DFT-PBE predicts that ordered W0.5Mo0.5 (space group Ama2) (-1.2% axial strain in the [010] direction) has a volume of 16.2 Å³ per atom.